At the HSEsol level, ScOsGe [No. 189] shows a computed band gap of 0.00 eV.

According to r2SCAN+rVV10, the (010) surface of Ga5P2AsSb2 [Imm2] (8.1 Å film) has a computed band gap of 0.78 eV.

At the HSE level, Ba2AgIn2 [C2/m] shows a computed band gap of 0.00 eV.

At the DFT-LDA level, Co₂AgCu(100) surface [No. 139] (8.9-Å-thick slab) shows a computed band gap of 0.00 eV.